the gas-phase dissociative electron attachment e⁻ + Cr(C2H4)(CO)4 → Cr(C2H4)(CO)3⁻ + CO by r²SCAN-D4//ωB97X-D3(BJ) (remark: not checked against measurements; the double hybrid and the other functionals disagree) → 0 K thermochemical threshold energy -0.04 eV
O vacancy with 2 N in place of 2 O beside it near the interface of SiO2 on the polar faces of GaN, 0.7 Å into amorphous SiO2 from interface 1 (Ga face, (0001), of GaN) by HISS (remark: one site in one model; involves a charge at which two N have bonded as N2 or its anion; the defect moves or rebonds away from this site; includes a wider rearrangement of the stack; its depth differs with its charge; the same calculation in HSE06 missed its lab check) → +3/+1 trap level above the GaN valence band edge 1.36 eV
amorphous In-Ga oxide (In:Ga = 1:5), O atom (bonded to 3 Ga; 3.16 Å from the defect) at an O vacancy (charge 0; the missing O was bonded to 1 In and 2 Ga; nearest metals Ga at 1.4 Å, In at 2.0 Å, Ga at 2.7 Å, Ga at 2.9 Å and Ga at 3.3 Å) by r2SCAN meta-GGA (remark: such values missed their lab check; a learned potential made the glass) → ¹⁷O NMR quadrupolar coupling parameter C_Q 4.07 MHz, electric-field-gradient (EFG) asymmetry η 0.18
AlN(0001) with 0.75 F per top-layer Al atom, surface F atom (bonded to Al, and to Ga of the adsorbate; 0.1 Å below the adsorbate-free surface's top heavy atom) beside intact adsorbed GaMe3, coverage 1.00 × 10¹⁴ cm⁻² by HSE06 ΔSCF on r²SCAN+rVV10 geometries (remark: its lab check passed, but had no case like this; the slab has an unscreened polarization field; the slab's own field lowers the top's lines by roughly 0.55 eV against the substrate's; at best metastable, as a reacted form is lower; a bond of the surface opens) → BE(F 1s) relative to E_vac of the surface prior to adsorption (single-line experimental calibration) 692.12 eV
Al(CH3)2 on RuAl(100) with Al termination and an O precoverage of 16.7 per nm², surface cell area 1.07 nm² by r²SCAN+rVV10//rev-vdW-DF2 (remark: the same calculation in rev-vdW-DF2 missed its lab check on clean surfaces; the surface itself rearranges; the layer rearranges into a lower form than its reference; an adsorbed state may be short-lived) → formation energy E_f with respect to solid aluminum and gaseous CH4 and H2 -1.90 eV
uncovered (0001) surface of the hexagonal phase of La2O3, ordered monolayer of the thiol C8H18S (R-SH → RS* + H*, R = octyl, H* on a surface anion), 3.74 × 10¹⁴ molecules/cm², 2 per cell by rev-vdW-DF2 (remark: this kind of calculation missed its lab check; such tilts were far too large; includes a rearrangement of the surface) → tail tilt ⟨θ⟩ from the surface normal 47 deg
α-cristobalite SiO2(101) with a single-silanol density of 4.9 nm⁻², band of the antisymmetric Si-Cl stretch of Cl bonded to Si (2 modes per cell) at the reacting site after the step O-H* + Si(nPr)Cl3 → O-SiCl3* + C3H8, cell area 1.6 nm² by r²SCAN+rVV10 (remark: not checked against measurements; the product may have lower forms) → integrated IR absorption intensity per cell, polarised along the surface normal 1.2 km/mol
interstitial H in amorphous In-Zn-O with an In/Zn atomic ratio of 1/1 by HISS + transition-state theory with r²SCAN prefactors (remark: a learned potential made the glass; the activation energy is too high, to judge by measurements) → SD over samples of the activation energy for defect diffusion (charge +1, 100–400 °C) 0.10 eV